First-principles data

RPBE//rev-vdW-DF2 gives CH2NH2(ads) → CHNH2(ads) + H(ads) on the Mo(111) surface (remark: not checked against measurements) a ΔE_rxn (species adsorbed separately) of 0.03 eV.
r2SCAN+rVV10//rev-vdW-DF2 gives RuOF4(ads) → RuOF3(ads) + F(ads) on the Ru(0001) surface (remark: this method puts whole depositions too far uphill) a ΔE_rxn (species adsorbed separately) of -0.43 eV.
ωB97M-V//r2SCAN+rVV10 gives the reaction O-H* + SiHCl3 → O-SiHCl2* + HCl on amorphous SiO2 with 4.1 OH per nm² (1.45 nm² cell) (remark: not checked against measurements; one patch of a glass that a learned potential made; the reference surface relaxed to a lower form; the slab has a lower form) an adsorbed-product state energy with respect to the isolated reactants of -0.70 eV, an overall reaction energy, separated reactants to separated products of -0.34 eV and a by-product desorption energy of 0.37 eV.